DFT results

triclinic C₅H₆AgClN₂O₄ [P1̄, triclinic]
functional: r²SCAN+rVV10
hole mass along an axis tilted 12° from [111]: 1.6 mₑ
effective mass of holes at 14° to the a-axis: 9.9 mₑ
hole mass along an axis tilted 10° from [11̄1]: 24 mₑ

tetragonal ScNi₂IrB [P4/mmm, tetragonal]
functional: r²SCAN
magnitude of the spin contribution to the nickel magnetic moment in the presence of SOC: 0.26 Bohr magnetons

Rb2Pb(SeO4)2 [R-3m]
functional: r²SCAN shifted to the HSE06 gap
static index of refraction (electronic only): 1.79
electronic contribution to the dielectric constant: 3.19
RI at 589 nm: 1.81
long-wavelength birefringence: 0.007
birefringence at 589 nm: 0.005
Abbe coefficient: 41

rhombohedral RbErO₂ [R3̄m, rhombohedral]
functional: r²SCAN
electron DOS effective mass: 1.3 mₑ
NC (300 K): 3.7e+19 cm⁻³
splitting between the lowest and second-lowest conduction bands: 2.61 eV
hole effective mass mh*: 2.1 mₑ
valence-band density-of-states effective mass: 6.6 mₑ
VB effective density of states at 300 K: 4.3e+20 cm⁻³

Ca2AgSbSe4 [P2/m]
functional: r²SCAN+rVV10
band center ε_4p − E_VBM of occupied Se states: -2.47 eV

cubic CoRh₅S₈ [F4̄3m, cubic]
functional: r²SCAN
energy above the ground-state hull: 48 meV per atom
cohesive energy (E_coh): 4.54 eV per atom
D_calc: 5.80 g/cm^3

rhombohedral Ba₄CaTe₅ [R3̄m, rhombohedral]
functional: r²SCAN+rVV10 shifted to the HSE06 gap
ordinary refractive index at 589 nm: 2.56
index of refraction along c at a wavelength of 589 nm: 2.57

trigonal LaScNpO₆ [P3̄1c, trigonal]
functional: HSE06
calculated band-gap energy: 3.87 eV

rhombohedral Ce₄Pa₃UN₈ [R3̄m, rhombohedral]
functional: r²SCAN
nearest-neighbour bond length d(U–N): 2.37 Å
nearest-neighbour bond length d(Pa–N): 2.40 Å
nearest-neighbour bond length d(Ce–N): 2.61 Å

orthorhombic Mg₂BiBr [Cmcm, orthorhombic]
functional: r²SCAN+rVV10 shifted to the HSE06 gap
static index of refraction (electronic only): 2.60
electronic contribution to the dielectric constant: 6.77
RI at 589 nm: 3.04
long-wavelength birefringence: 0.502
birefringence at 589 nm: 0.964
direct absorption onset at α = 1 μm⁻¹: 1.80 eV

monoclinic Pd₂Au₃Ga₂ [C2/m, monoclinic]
functional: r²SCAN
Im ε_inter at ħω = 3 eV: 10
Im ε_inter at ħω = 5 eV: 7.1

orthorhombic Ca₂NiPd₂ [Immm, orthorhombic]
functional: r²SCAN
C11: 146 GPa
C12: 77.3 GPa
C13: 37.7 GPa
C22: 147 GPa
C23: 39.0 GPa
C33: 119 GPa